Compound & Symmetry & System & Theory & Phonon frequency at which cumulative κ$_{lat}$ reaches 50% of the total [cm^-1] & Phonon frequency at which cumulative κ$_{lat}$ reaches 90% of the total [cm^-1] \\
\hline
barium strontium iron oxide Ba$_2$SrFe$_2$O$_6$ & I4/mmm, No. 139 & for T = 300 K & r2SCAN+U & 55 & 279 \\